3C-silicon carbide by B3LYP -> calculated minimum direct band gap 6.333 eV; vs experimental value: smallest direct gap 5.8 eV (3C, X5v-X1c critical point transition, assigned with band calculation, reflectivity)
manganese diboride (MnB2) (space group P6/mmm, No. 191), +0.75% (0001) biaxial strain by AM05 -> net magnetization 0.0 μ_B/atom; vs experimental value: unstrained MnB2 (AlB2 type, P6/mmm): saturation moment per atom 0.0633 μB